Computed values

1. Cs4SnTeS3 (Cm), Cm order with 50% unlike pairs: LDA (remark: doubtful: it includes the strain energy of another functional's geometry) energy relative to the R3m order -0.034 meV/atom
2. As3 B3 Ga1 Sb1 (R3m, #160), 50% unlike-species pairs, Cm ordering: HSE06 (remark: doubtful: it includes the strain energy of another functional's geometry) energy relative to the R3m order 0.425 meV/atom
3. ordered ZnS$_{0.5}$Se$_{0.5}$ (P-4m2, #115): PBE energy relative to the R3m order -2.748 meV/atom
4. ordered AlSb$_{0.5}$P$_{0.5}$ (Ima2, #46): PBEsol+D3(BJ) (remark: doubtful: it includes the strain energy of another functional's geometry) energy relative to the R3m order -7.923 meV/atom